First-principles data

Compound; Symmetry; System; Functional; Remark; Result
BH₂ adsorbed on Ru(0001) precovered with 3.1 Me-amd per nm²; -; 1.59 nm² cell, Me-amd: N,N'-dimethylacetamidinate; rev-vdW-DF2; -; "shortest B-Ru distance (adsorbate B, surface Ru) 2.12 Å; shortest H-Ru distance (adsorbate H, surface Ru) 1.73 Å; maximum B–H bond distance in the adsorbate 1.36 Å"
Pd₂Al₃; P3̄m1, trigonal; free-standing 1.17 nm thick (10-10) film, 10-layer slab, Al-terminated on both sides; PBEsol on rescaled r2SCAN geometries; not checked against measurements; "energy per atom relative to the bulk crystal at 0 K (excess atoms referenced to Al metal) 0.252 eV/atom; surface energy per nominal area at 0 K (excess atoms referenced to Al metal) 1.49 J/m^2"
Ge4Se3S; P-1; interstitial Ti, an ordered alloy; HSE06; -; "closest titanium–sulfur distance, charge state +3 2.35 Å; closest titanium–sulfur distance, charge state +2 2.38 Å; closest titanium–sulfur distance, charge state +1 2.39 Å; closest titanium–sulfur distance, charge state 0 2.46 Å; closest titanium–sulfur distance, charge state -1 2.28 Å; closest titanium–sulfur distance, charge state -2 2.51 Å"
Cl_O in amorphous In-Ga-Zn-O (In:Ga:Zn = 3:2:1); -; -; DD-PBE0; "a learned potential made the glass; not checked against measurements"; SD over sites of the energy of incorporation from ½Cl₂ into an existing oxygen vacancy (charge +2 before, +1 after, Fermi level at the conduction band edge) 0.53 eV
cubic yttrium oxide; -; Al_Y–V_O complex, charge -2, C1 symmetry, local vibrational mode: the highest of 2, mainly a stretch of O-Al; r²SCAN; "its lab check passed, but had no case like this; may lie within the host's longitudinal optical band"; ¹⁶O → ¹⁸O isotope shift of the harmonic frequency for an O atom 1.83 Å from the defect Al atom -7.1 cm-1
gallium antimonide (GaSb); F4̄3m, cubic; S on Sb's site at the Sb core of the 30° Shockley partial, Burgers vector 1/6⟨112⟩, line along ⟨110⟩, glide plane (111), core structure: glide set, with its core atoms paired along the line, one defect per 17.3 Å of line; r²SCAN; -; "shortest interatomic distance from S in the bulk crystal (charge state +1) 2.54 Å; Löwdin atomic charge on S in the bulk (q = +1) -0.11 e"
(0001)-oriented SiC (4H polytype) with one OH bonded to each uppermost silicon atom; -; "band of the bend of OH bonded to Si (mixed with the rock of CH3 bonded to N; the highest in wavenumber of 4 such; one mode per cell) at the reacting site after the step O-H* + Hf(NMe2)4 → O-Hf(NMe2)3* + HNMe2, slab model with a cell area of 1.0 nm²"; r2SCAN+rVV10; "an idealized termination; the product may have lower forms"; fraction of the band's vibrational character from the assigned motion 62 %
ligand-transfer intermediate in the gas-phase reaction TaHI₄ + AlH₃ → TaH₂I₃ + AlH₂I; -; spin singlet, original and newly formed bonds coexisting; ωB97X-D3(BJ); -; "Al–I distance (bond formed in the reaction) 2.61 Å; MBO(Al–I) for the bond formed during the reaction 0.65"